NbMoRu2Co2 (P-3m1), (2,2) superlattice by MACE-MPA-0 (machine-learned potential) → bulk modulus 269 GPa
Ti4Zn2ON (C2/m), (2,2) superlattice by SevenNet-0 (machine-learned potential) → bulk modulus 148 GPa